Simulation summary

At the HSE06 level, a N interstitial in BN (F-43m) (charge 0, spin 1/2, about D2 symmetry, nucleus: B with 4 N at 1.54 to 1.58 Å, 2.5 Å from the atom with the most spin, mean of 4 alike) shows an e²qQ/h for ¹¹B of -0.26 MHz, an asymmetry of the EFG tensor of 0.66 and a N↑ − N↓ in the atom's Voronoi cell of 0.000 electrons.